Simulation summary

According to TASK, CsAlTe2 [C2/c] has a theoretical E_gap of 3.62 eV.